Simulation summary

Q: What does LAK on r2SCAN geometries give for an O atom (bonded to 4 In; 3.80 Å from the defect) at interstitial H (charge -1; as H on metal; nearest metals In at 1.8 Å, In at 2.2 Å, In at 2.5 Å, In at 3.0 Å and In at 3.1 Å) in In-Ga-O in the amorphous phase (In:Ga at. ratio 3:1) (remark: such values missed their lab check; a learned potential made the glass; usually not the lowest form at this charge)?
A: The ¹⁷O C_Q is -1.74 MHz.

Task: estimate the DFT (r2SCAN) result for an H atom (neighbours Zn at 1.82 Å (which has 4 O), In at 2.11 Å (5 O), In at 2.16 Å (5 O), In at 2.38 Å (4 O); nearest O at 2.50 and 2.54 Å) at an O vacancy holding one H (charge 0; as H on metal; the missing O was bonded to 3 In and 1 Zn; nearest metals Zn at 2.1 Å, In at 2.1 Å, In at 2.2 Å, In at 2.4 Å and In at 3.4 Å) in amorphous In-Zn oxide (In:Zn = 5:1) (remark: not checked against measurements; a learned potential made the glass; it may ionize in a larger cell; this form is never the stable one in HSE06).
Answer: A_iso(¹H) 27.2 MHz, principal value of A(¹H) with the smallest magnitude 25.8 MHz, intermediate-magnitude principal value of the ¹H hyperfine tensor 26.3 MHz and A_max(¹H) (hyperfine principal value of largest magnitude) 29.4 MHz

Task: estimate the PBEsol (partly with r2SCAN force constants) + T-matrix and Boltzmann transport result for a Sc_Al center in sapphire (Al2O3) (neutral defect, directionally averaged) (remark: the same calculation in r2SCAN missed its lab check).
Answer: κL at 300 K with 1 × 10¹⁷ defects/cm³ 36.5 W m⁻¹ K⁻¹, lattice component of the thermal conductivity at 300 K with 1 × 10¹⁸ defects per cm³ 36.4 W m⁻¹ K⁻¹, lattice thermal conductivity (LTC) with 1 × 10^19 defects/cm^3 at T = 300 K 35.9 W m⁻¹ K⁻¹, κL at 300 K with 1 × 10²⁰ defects/cm³ 32.1 W m⁻¹ K⁻¹ and κph (T = 300 K, n_def = 1 × 10²¹ cm⁻³) 21.3 W m⁻¹ K⁻¹

Q: What does DFT (r2SCAN) give for a Zn atom (bonded to 5 O at 1.96 to 2.39 Å) in In-Zn-O in the amorphous phase (In:Zn at. ratio 1:3) (defect-free quenched configuration #2) (remark: such values missed their lab check; a learned potential made the glass)?
A: The QCC C_Q for Zn-67 is 21.0 MHz and the quadrupolar asymmetry is 0.65.

Task: estimate the scalar-relativistic r2SCAN result for a neutral As atom interacting with a neutral Lu atom in vacuum (lowest state found, V(r)/(Z_1Z_2e²/4πε_0r)) (remark: not checked against measurements).
Answer: screening function at r = 0.8 Å 0.0112, screening function at r = 0.9 Å 0.00771, screening function at r = 1 Å 0.00538, screening function at r = 1.1 Å 0.00375, screening function at r = 1.2 Å 0.00261 and screening function at r = 1.3 Å 0.00181

Task: estimate the DFT (r2SCAN) result for the recoil ejection of O from the surface of bare rutile SnO2(110) (kick along the outward normal to the O atom, which has 2 O-Sn bonds to the surface and is outermost, 1.29 nm² cell at 0 K) (remark: on a coarse k-mesh that may miss the band edges).
Answer: calculated pre-recoil slab bandgap 1.42 eV

Task: estimate the ωB97X-D3(BJ) result for the reaction of YCl3 with SiH4 to form Y(SiH3)Cl2 and HCl in the gas phase.
Answer: first reactant's reacting Y–Cl bond length 2.43 Å, Mayer bond order (MBO) of the reactive Y–Cl bond in the first reactant 1.02, Hirshfeld partial charge on the Y atom of the first reactant 0.87 e, length of the reacting H–Si bond in the second reactant 1.48 Å and MBO of the reacting H–Si bond in reactant 2 0.96

Q: What does RPBE on r2SCAN+rVV10 geometries give for one Li atom on free-standing monolayer 1H-WS2 with two neighbouring empty S columns (remark: the same calculation in r2SCAN+rVV10 missed its lab check)?
A: The binding energy at the most stable site, relative to the free atom (positive = bound) is 2.33 eV and the energy of the lowest-energy site referenced to the adatom on the pristine sheet is -1.39 eV.

Task: estimate the r2SCAN ΔSCF result for Ge_Si–S_Si in diamond cubic Si (charge 0, atom: S with 3 Si at 2.36 to 2.39 Å and 1 Ge at 2.77 Å, part of the defect) (remark: such values missed their lab check, which had only other elements; one k-point can split like atoms by about 0.3 eV).
Answer: initial-state S 2p binding-energy shift with respect to the S_Si defect with charge 0 -0.14 eV

Q: What does r2SCAN on HSE06 geometries give for V_Ga–V_N in hexagonal GaN (charge -1, spin 1/2, about C1 symmetry, nucleus: Ga with 4 N at 1.85 to 1.98 Å, 3.87 Å from the atom with the most spin)?
A: The CQ(⁶⁹Ga) is -26.9 MHz and the ∫(ρ↑ − ρ↓) dV over the atom's Voronoi cell is -0.001 electrons.

Task: estimate the r2SCAN+rVV10 result for the P21/c phase of HfO2 (film constrained in plane to the (011) net of the polar phase, biaxially strained by 0%, in its own energetically favored orientation) (remark: not checked against measurements).
Answer: shortest edge length of the pseudo-cubic unit cell 5.080 Å, intermediate pseudo-cubic cell parameter 5.231 Å and pseudocubic long-axis length 5.384 Å

Q: What does hybrid DFT (HSE06) give for a C_Ga center in zinc blende GaSb [F-43m] (remark: a lower state may be missing; this method missed its lab check)?
A: The highest stable defect charge state is 1 e.

Q: What does B2GP-PLYP-D3(BJ)//ωB97X-D3(BJ) give for the gas-phase dissociation RhF3 → RhF2 + F (remark: not checked against measurements)?
A: The bond dissociation energy D_0 is 2.46 eV.

Q: What does ωB97M-V//ωB97X-D3(BJ) give for gaseous BiF3 (name: bismuth trifluoride)?
A: The F 2p contribution to the orbital from which the electron is removed in vertical ionisation is 64 %, the Bi 6s contribution to the orbital from which the electron is removed in vertical ionisation is 21 %, the Bi 6p contribution to the orbital from which the electron is removed in vertical ionisation is 13 % and the √⟨r²⟩ of the orbital emptied upon vertical ionization is 1.9 Å.

Task: estimate the PBE0-D3(BJ) result for gaseous Zr(MeCp)(NEt2)3.
Answer: r_min(Zr–C), centre to ligand 2.555 Å, longest zirconium-carbon distance from centre to ligand 2.572 Å, r_min(Zr–N), centre to ligand 2.053 Å, longest zirconium-nitrogen distance from centre to ligand 2.079 Å, IAO charge on the central Zr 1.35 e and central-atom Zr charge from Bader charge analysis 2.32 e

Task: estimate the B2GP-PLYP-D3(BJ)//ωB97X-D3(BJ) result for gaseous MoCl3(PMe3)⁻ (quintet, anion of: trichloro(trimethylphosphine)molybdenum).
Answer: singlet–quintet electronic energy gap, E(singlet) − E(quintet) 0.37 eV and ΔE_elec(triplet − quintet) 0.57 eV

Task: estimate the ωB97M-V//r2SCAN+rVV10 result for bis(ethylcyclopentadienyl)ruthenium adsorbed on a full inhibitor layer of pivalic acid (bound by tBuCOOH + OH* → C5H9O2* + H2O; 0.7 per nm²) on methylated amorphous SiO2 as a model for SiOCH, with 2.8 Si–CH3 nm⁻² and 1.4 OH nm⁻² (A = 1.45 nm² per cell) (remark: not checked against measurements; one patch of a glass that a learned potential made; the slab may have a lower form).
Answer: energy of molecular adsorption, with negative values meaning bound -0.85 eV

Task: estimate the RPBE on r2SCAN geometries result for potassium in place of an tungsten atom in amorphous WN (averaged over the different sites) (remark: not checked against measurements; a learned potential made the glass; only 2 sites gave a value; sites were chosen for an easy hop of the host's atom).
Answer: dopant–vacancy pair binding energy, adjacent W vacancy, positive if attractive 0.17 eV

Task: estimate the transition-state theory on r2SCAN-D4//PBE0-D3(BJ) result for the gas-phase reaction BMe2(iPr) → BHMe2 + propene (remark: not checked against measurements).
Answer: decadic logarithm of k∞ in s⁻¹ at a temperature of 200 °C -2.2, decadic logarithm of k∞ in s⁻¹ at a temperature of 300 °C 0.3 and decadic logarithm of k∞ in s⁻¹ at a temperature of 400 °C 2.1

Task: estimate the rev-vdW-DF2 result for As substitutional at the Se site of freestanding single-layer 1T-ZrSe2 (remark: a shallow level, mostly set by the cell's size; depends on the cell's size; one charge is never the lowest in HSE06 (negative U); such values missed their lab check).
Answer: acceptor ionization energy (0/-) 0.18 eV, (0/-) defect level below the bottom of the conduction band 0.28 eV and vacuum-referenced (0/-1) charge transition level -5.58 eV

Task: estimate the HSE06 on r2SCAN geometries result for an O atom (bonded to 1 In, 1 Ga and 2 Zn; to 1 In, 1 Ga and 1 Zn without the defect; 2.48 Å from the defect) at interstitial H (charge -1; as H on metal; nearest metals Zn at 1.7 Å, Ga at 1.7 Å, Zn at 2.8 Å, Zn at 2.9 Å and Ga at 3.1 Å) in amorphous In-Ga-Zn oxide (In:Ga:Zn = 5:1:3) (remark: such values missed their lab check; a learned potential made the glass; usually not the lowest form at this charge; includes a lasting rearrangement of the glass).
Answer: ¹⁷O C_Q -4.25 MHz

Q: What does a collision-limit estimate on ωB97M(2)//PBE0-D3(BJ) give for the gas-phase reaction GaH3(AsH3) → GaH3 + AsH3 (remark: not checked against measurements)?
A: The upper-bound log10 k(p→∞) at 200 °C, with k in s⁻¹ is 11.8, the upper-bound log10 k(p→∞) at 300 °C, with k in s⁻¹ is 12.5 and the upper-bound log10 k(p→∞) at 400 °C, with k in s⁻¹ is 12.9.

Task: estimate the r2SCAN-D4//ωB97X-D3(BJ) result for the gas-phase reaction e + HNiPr2 → NiPr2⁺ + H + 2e with rearrangement of the fragment ion (parent molecule: diisopropylamine).
Answer: thermodynamic threshold (T = 0 K) 8.99 eV

Task: estimate the HISS result for a Cd_Si center in zinc blende Si0.5Ge0.5 (ordered compound, not a random alloy, M_tot(q = 0) = 2 μB, M_tot(q = -1) = 1 μB) (remark: the spin is unsure; such values missed their lab check).
Answer: vertical emission energy for recombination of a conduction band electron with the defect in charge state 0 0.79 eV, vertical optical ionization energy, electron to the conduction band, initial charge state -1 1.08 eV, vertical emission energy for radiative hole capture at charge state -1 0.27 eV and vertical optical ionization energy, hole to the valence band, initial charge state 0 0.56 eV

Q: What does hybrid DFT (HSE06) give for a Zn_In center in bixbyite In2O3 [Ia-3] (charge +1, spin 1, on the In site with 6 O at a mean 2.19 Å, about C2 symmetry, nucleus: O with 4 In at 2.14 to 2.29 Å, 2.66 Å from the atom with the most spin, mean of 2 alike) (remark: a lower, rearranged state exists)?
A: The isotropic hyperfine parameter a for ¹⁷O is -6.65 MHz, the ¹⁷O dipolar hyperfine coupling T (A∥ = a_iso + 2T) is -8.45 MHz, the ¹⁷O NQCC is -1.40 MHz, the η_EFG is 0.31, the ∫(ρ↑ − ρ↓) dV over the atom's Voronoi cell is 0.095 electrons and the s-orbital spin population in the atom's PAW sphere is 0.002 electrons.

Task: estimate the DLPNO-CCSD(T)/CBS//B3LYP-D4 plus ωB97M-V/SMD solvation result for the aqueous cleavage of the Si-N bond of Si(NHSiH3)2F-NHSiH3 (a cluster model of silicon nitride) by HF (3 further explicit waters, etchant at 1 mol/L, associative path) (remark: this method missed its lab check; ωB97M-V's Si-N barriers are far below those from measured etch rates).
Answer: maximum Gibbs energy rise from the reactants or any minimum to a later transition state at 25 °C 57.2 kJ/mol and log10 of the Eyring rate constant per bond (s⁻¹) at 25 °C and 1 M etchant 2.8

Q: What does r2SCAN+rVV10 give for the reaction [C4H9S]* + AlMe2(OiPr) → Me* + [C4H9S]AlMe(OiPr) (AlMe2(OiPr) = isopropoxodimethylaluminium) at a full inhibitor layer of butanethiol (bound by BuSH → C4H9S* + ½ H2; 5.7 per nm²) on bare Ru(0001) surface (A = 1.57 nm² per cell) (remark: not checked against measurements)?
A: The overall energy change of reaction from isolated reactants to isolated products is 1.69 eV.

Q: What does DFT (r2SCAN) give for a single O2 molecule in an interstitial position in amorphous InGaZnO4 cooled from the melt at 3 K/ps (at a site beside a void where it rests at charge 0 as a triplet O2 molecule, with O bonded to Zn at 2.25 Å, and O bonded to In at 2.52 Å) (remark: a learned potential made the glass; not checked against measurements, and a related check on crystals missed; one site in one model)?
A: The (0/2-) defect level below the bottom of the conduction band is 0.47 eV, the (0/-) defect level below the bottom of the conduction band is 0.70 eV and the (-/2-) defect level below the bottom of the conduction band is 0.24 eV.

Q: What does RPBE-D3//r2SCAN+rVV10 give for AlMe3 adsorbed on β-Si3N4(0001) with 6.0 Cl and 6.0 NH per nm² (coverage 0.67 per nm², reacted: split into AlC2H6Cl (with Cl from the surface, unbound) and CH3 (on Si), 1 Al-C bond opened) (remark: not checked against measurements; counts from the monomer, though the vapour can be largely dimers; other products may be lower)?
A: The reactive adsorption energy relative to the gas-phase molecule (negative = exothermic) is -1.20 eV.

Task: estimate the r2SCAN on HSE06 geometries result for V_La–V_O in hexagonal La2O3 (charge -2, spin 1/2, on the O site with 4 La at a mean 2.39 Å, about Cs symmetry, nucleus: O with 6 La at 2.61 to 2.81 Å, 6.52 Å from the atom with the most spin, mean of 2 alike) (remark: in a test radical the isotropic part was over 25% off the all-electron value).
Answer: isotropic hyperfine parameter a for ¹⁷O -8.22 MHz and ¹⁷O dipolar hyperfine coupling T (A∥ = a_iso + 2T) -1.13 MHz

Q: What does PBE0-D3(BJ) give for the gas-phase reaction InMe2(OiPr) + NH3 → InMe2(NH2) + iPrOH (remark: not checked against measurements)?
A: The ΔH_298K for the reaction is 25.2 kJ/mol and the ΔS(298 K, 1 bar) for the reaction is 28 J/(mol K).

Task: estimate the LAK + Landauer transport result for Cl substitutionals on Ti sites at the (101) TB in C54 TiSi2 (solute density 1.24 per nm², axis labels chosen so that a < b < c) (remark: the same calculation in r2SCAN missed its lab check on pure metals' clean boundaries; may not be converged).
Answer: ΔγGB (specific resistance change from the clean GB) 0.595 fΩ m², specific resistance 1.56 fΩ m², mean electron reflectance 50.2 % and area-normalised Landauer conductance, G/A 0.3220 ×10¹⁵ S/m²